We ran r2SCAN on a Ga atom (bonded to 4 O; 3.42 Å from the defect) at an O vacancy (charge +2; the missing O was bonded to 3 In and 1 Ga; nearest metals In at 2.2 Å, Ga at 2.4 Å, In at 2.4 Å, In at 2.6 Å and Ga at 3.4 Å) in InGaZnO$_{4}$ (amorphous) (remark: such values missed their lab check; a learned potential made the glass) and found that its quadrupole coupling C_Q of ⁷¹Ga is 18.8 MHz and its field-gradient asymmetry η is 0.29.

When a Ga atom (bonded to 4 O; 3.96 Å from the defect) at an O vacancy holding one H (charge -1; as H on metal; the missing O was bonded to 3 Ga; nearest metals Ga at 1.6 Å, Ga at 1.9 Å, Ga at 2.4 Å, Ga at 3.2 Å and Ga at 3.5 Å) in amorphous Ga2O3 is calculated with r2SCAN (remark: such values missed their lab check; a learned potential made the glass; metals trap two of the electrons, and in HSE06 such forms are almost never as stable as charge +1), the quadrupole coupling C_Q of ⁷¹Ga is -12.8 MHz and the field-gradient asymmetry η is 0.45.